DFT results

La₄Rh₃Bi₈ (P-4m2) by r2SCAN+rVV10 -> centre of gravity of the occupied Bi 6s states with respect to the Fermi energy -10.87 eV, n(Bi 6p) per atom summed over filled states 3.3, centre of gravity of the occupied Bi 6p states with respect to the Fermi energy -2.53 eV
Y₂CBi (P6₃/mmc) by r2SCAN -> centre of gravity of the occupied Bi 6p states with respect to the Fermi energy -2.64 eV
BaAg₂BSe₄ (I-42m) by r2SCAN -> centre of gravity of the occupied Se 4p states with respect to the Fermi energy -2.68 eV
RbGdCuS₃ (Cmcm) by r2SCAN+rVV10 -> centre of gravity of the occupied Cu 3d states with respect to the Fermi energy -2.57 eV, n(S 3p) per atom summed over filled states 4.8, centre of gravity of the occupied S 3p states with respect to the Fermi energy -2.23 eV
BaInBi₂ (C2/c) by r2SCAN+rVV10 -> centre of gravity of the occupied Bi 6s states with respect to the Fermi energy -10.94 eV, n(Bi 6p) per atom summed over filled states 3.7, centre of gravity of the occupied Bi 6p states with respect to the Fermi energy -2.51 eV
MgMnSnS₄ (Imma) by r2SCAN -> centre of gravity of the occupied S 3p states with respect to the Fermi energy -3.40 eV
Sc₂CBi (R-3m) by r2SCAN -> centre of gravity of the occupied Bi 6p states with respect to the Fermi energy -3.20 eV
EuNiAs₂ (Cmcm) by r2SCAN -> centre of gravity of the occupied As 4s states with respect to the Fermi energy -11.41 eV, n(As 4p) per atom summed over filled states 3.5, centre of gravity of the occupied As 4p states with respect to the Fermi energy -3.79 eV
LaRhAs (P-6m2) by r2SCAN -> centre of gravity of the occupied As 4s states with respect to the Fermi energy -11.10 eV, n(As 4p) per atom summed over filled states 3.6, centre of gravity of the occupied As 4p states with respect to the Fermi energy -3.25 eV
Cs₃Tl₂Br₅Cl₂ (I4/mmm) by r2SCAN+rVV10 -> centre of gravity of the occupied Br 4p states with respect to the Fermi energy -2.75 eV, n(Cl 3p) per atom summed over filled states 5.6, centre of gravity of the occupied Cl 3p states with respect to the Fermi energy -2.52 eV
La₆Bi₃Sb₂Se (C2/m) by r2SCAN+rVV10 -> centre of gravity of the occupied Se 4p states with respect to the Fermi energy -4.06 eV
AuIn₂S (R-3m) by r2SCAN -> centre of gravity of the occupied S 3p states with respect to the Fermi energy -3.87 eV
Li₃Ce₂MnS₆ (C2/m) by r2SCAN -> centre of gravity of the occupied S 3p states with respect to the Fermi energy -2.72 eV
Y₃SnSe₂ (Immm) by r2SCAN+rVV10 -> centre of gravity of the occupied Se 4p states with respect to the Fermi energy -4.86 eV
Rb₂Tl₂Br₅ (Ima2) by r2SCAN+rVV10 -> centre of gravity of the occupied Br 4p states with respect to the Fermi energy -2.53 eV
TlAgBiBr₆ (P-31c) by r2SCAN+rVV10 -> centre of gravity of the occupied Bi 6s states with respect to the Fermi energy -10.14 eV, n(Bi 6p) per atom summed over filled states 2.0, n(Br 4p) per atom summed over filled states 5.4, centre of gravity of the occupied Br 4p states with respect to the Fermi energy -2.34 eV